Calculations on Cs2GeOSeS (C2/m) with r2SCAN+rVV10 yield an O 2p orbital occupancy per atom of 5.0, a band center ε_2p − E$_{VBM}$ of occupied O states of -3.25 eV, a Se 4p orbital occupancy per atom of 4.9, a band center ε_4p − E$_{VBM}$ of occupied Se states of -0.88 eV, a S 3p orbital occupancy per atom of 4.9 and a band center ε_3p − E$_{VBM}$ of occupied S states of -1.13 eV. Calculations on K3CeF8 (potassium cerium fluoride) (Pm-3m) with r²SCAN yield a F 2p orbital occupancy per atom of 5.5 and an E$_F$-referenced center of mass of the occupied F 2p partial DOS of -1.11 eV. Calculations on Rb$_2$EuGaSi$_4$O$_{12}$ (C2/c, No. 15) with r²SCAN yield a Rb 4p orbital occupancy per atom of 6.0, a band center ε_4p − E$_{VBM}$ of occupied Rb states of -9.21 eV, a Eu 5d orbital occupancy per atom of 1.1, a band center ε_5d − E$_{VBM}$ of occupied Eu states of -2.92 eV, a Eu 4f orbital occupancy per atom of 6.2 and a band center ε_4f − E$_{VBM}$ of occupied Eu states of -0.75 eV. Calculations on Ca2LaRh (Pnma) with r²SCAN yield a La 5d orbital occupancy per atom of 2.5, an E$_F$-referenced center of mass of the occupied La 5d partial DOS of -1.77 eV, a La 4f orbital occupancy per atom of 0.2, an E$_F$-referenced center of mass of the occupied La 4f partial DOS of -2.16 eV, a Rh 4d orbital occupancy per atom of 8.6 and an E$_F$-referenced center of mass of the occupied Rh 4d partial DOS of -2.55 eV. With r2SCAN+U, we obtain for CoFeCrO$_4$ (P4$_1$, No. 76) an O 2p orbital occupancy per atom of 5.1 and a band center ε_2p − E$_{VBM}$ of occupied O states of -3.67 eV. With r2SCAN+rVV10, we obtain for Ba$_2$NiCuSb$_2$ (P$\bar{6}$m2, No. 187) a Ba 5p orbital occupancy per atom of 6.0, an E$_F$-referenced center of mass of the occupied Ba 5p partial DOS of -13.53 eV, a Ni 3d orbital occupancy per atom of 9.0, an E$_F$-referenced center of mass of the occupied Ni 3d partial DOS of -1.05 eV, a Cu 3d orbital occupancy per atom of 9.8 and an E$_F$-referenced center of mass of the occupied Cu 3d partial DOS of -2.84 eV. Calculations on HfNbAl (Imma, No. 74) with r²SCAN yield a Hf 5d orbital occupancy per atom of 2.8, an E$_F$-referenced center of mass of the occupied Hf 5d partial DOS of -1.57 eV, a Nb 4d orbital occupancy per atom of 4.4, an E$_F$-referenced center of mass of the occupied Nb 4d partial DOS of -1.82 eV, an Al 3p orbital occupancy per atom of 2.3 and an E$_F$-referenced center of mass of the occupied Al 3p partial DOS of -2.70 eV. With r²SCAN, we obtain for PdCu6Au (P4/mmm) a Pd 4d orbital occupancy per atom of 9.5, an E$_F$-referenced center of mass of the occupied Pd 4d partial DOS of -3.09 eV, a Cu 3d orbital occupancy per atom of 9.8, an E$_F$-referenced center of mass of the occupied Cu 3d partial DOS of -2.59 eV, an Au 5d orbital occupancy per atom of 9.7 and an E$_F$-referenced center of mass of the occupied Au 5d partial DOS of -5.20 eV. With r²SCAN, we obtain for Sc$_8$CP$_3$Te$_3$ (R$\bar{3}$m, No. 166) a Sc 3d orbital occupancy per atom of 1.9, a C 2p orbital occupancy per atom of 3.5, an E$_F$-referenced center of mass of the occupied C 2p partial DOS of -2.76 eV, a P 3p orbital occupancy per atom of 4.1, an E$_F$-referenced center of mass of the occupied P 3p partial DOS of -3.40 eV and a Te 5s orbital occupancy per atom of 1.7. Calculations on SrHfRh$_2$ (P4/mmm, No. 123) with r²SCAN yield a Hf 5d orbital occupancy per atom of 2.8, an E$_F$-referenced center of mass of the occupied Hf 5d partial DOS of -2.97 eV, a Rh 4d orbital occupancy per atom of 8.5 and an E$_F$-referenced center of mass of the occupied Rh 4d partial DOS of -2.46 eV. With r2SCAN+rVV10, we obtain for K$_6$InP$_3$ (P1, No. 1) a K 3p orbital occupancy per atom of 6.0, a band center ε_3p − E$_{VBM}$ of occupied K states of -14.41 eV, an In 5s orbital occupancy per atom of 1.1, a band center ε_5s − E$_{VBM}$ of occupied In states of -5.38 eV, an In 5p orbital occupancy per atom of 1.9 and a P 3p orbital occupancy per atom of 4.5. Calculations on LiNbAs$_2$O$_7$ (P1, No. 1) with r²SCAN yield a Nb 4d orbital occupancy per atom of 2.6, a band center ε_4d − E$_{VBM}$ of occupied Nb states of -3.69 eV, an As 4s orbital occupancy per atom of 0.9, a band center ε_4s − E$_{VBM}$ of occupied As states of -7.16 eV, an As 4p orbital occupancy per atom of 1.4 and a band center ε_4p − E$_{VBM}$ of occupied As states of -4.36 eV.